crystal; symmetry; system; theory; result
TiWGe; P-62m; -; r2SCAN meta-GGA; enthalpy of formation -0.28 eV per atom
NO2; Im-3; at 3 GPa; r²SCAN+D3(BJ); softest optical mode frequency at q = 0 (negative if unstable) 88.83 cm-1
Cd5HgSe4Te2; P3m1; +3% uniaxial strain along [11-20]; DFT (PBEsol); softest optical mode frequency at q = 0 (negative if unstable) 17.16 cm-1
CdY4Zn2Al; R-3m; -; DFT (PBEsol); compression modulus 66 GPa